Q: What does r²SCAN+D3(BJ) give for hexagonal Kr in P6₃/mmc (+2% uniaxial strain along [1-100], other dimensions held)?
A: The electron effective mass m* is 0.48 m_e.
When unstrained Kr (solid, Fm-3m) is measured, the electron mass is 0.5 m_e (from Wannier series of methyl iodide impurity, impurity absorption spectra).

Q: What does optB88-vdW give for tetragonal Cu₂Ag₂Ru₃ in I4mm?
A: The computed band-gap energy is 0.00 eV.

Task: estimate the GGA-PBEsol result for tetragonal Cu₆RhNi in P4/mmm.
Answer: V/N 11.6 Å³/atom

Task: estimate the mBJ result for tetragonal Sn₅Ge₃O₈ in I4mm.
Answer: strong-absorption onset (α = 10 μm⁻¹) 2.809 eV, reflectance at 589 nm 22.98 %, index of refraction n for 589 nm light 2.842, imaginary part of the refractive index at 589 nm 0.014, index of refraction n for 193 nm light 1.368 and imaginary part of the refractive index at 193 nm 1.486

Task: estimate the r²SCAN+rVV10 result for monoclinic TiSn₂Te₂Se₄ in C2/m (-3% biaxial strain in the (001) plane).
Answer: a-axis length 6.634 Å, lattice constant b 11.20 Å, cell length c 6.542 Å, ρ 5.854 g cm⁻³, average nearest-neighbor distance ⟨d_NN⟩ 2.647 Å and shortest Sn–X distance (X in the first shell) 2.677 Å

Task: estimate the vdW-DF2 result for BiNbO4 in P2/c (remark: doubtful: it includes the strain energy of another functional's geometry).
Answer: formation energy -2.40 eV/atom

Task: estimate the HSE06+D3 result for tetragonal CO₂ in P4₂/mnm (at 1.5 GPa) (remark: doubtful: two programs disagree under rVV10).
Answer: hole effective mass m_h* harmonically averaged over directions 2.655 m_e

Q: What does GGA-PBEsol give for rhombohedral NiCo₄Ru₂ in R3m?
A: The electronic DOS in a window of about ±0.2 eV centered on the Fermi energy is 1.382 states/eV per atom, the spin polarisation near the Fermi level is -26.26 % and the maximum local spin moment is 1.659 μ_B.

Q: What does optB88-vdW give for tetragonal MoW₄Ta₅ in P4/mmm (+3% uniaxial strain along [110])?
A: The computed band-gap energy is 0.00 eV.

Q: What does HSE give for triclinic Pd₁₀SeS₇ in P1 (-2% uniaxial strain along [010])?
A: The computed band-gap energy is 0.00 eV.

Q: What does r²SCAN give for In2Ga3As2Bi3 in Imm2 (-0.75% biaxial strain in the (001) plane)?
A: The V/N is 30.3 Å³/atom.

Q: What does GGA-PBEsol give for hexagonal InPtU in P-62m?
A: The V/N is 20.9 Å³/atom.

Task: estimate the GGA-PBEsol result for Fe7Al in Fm-3m.
Answer: total magnetic moment per atom 1.83 μB per atom

Q: What does TM give for orthorhombic Al₃InAsSb₃ in Amm2?
A: The formation energy is -0.09 eV/atom.

Task: estimate the GGA-PBEsol result for tetragonal CdAg₄La₅ in P4/mmm (-1% biaxial strain in the (001) plane).
Answer: computed band-gap energy 0.00 eV

Q: What does GGA-PBEsol give for trigonal Pt₂Co₄Fe₂Mn in P3m1?
A: The a-axis length is 2.616 Å, the cell length c is 18.30 Å, the ρ is 12.13 g cm⁻³, the average nearest-neighbor distance ⟨d_NN⟩ is 2.468 Å, the shortest Fe–X distance (X in the first shell) is 2.427 Å and the longest Fe–X distance (X = first-shell neighbor) is 2.656 Å.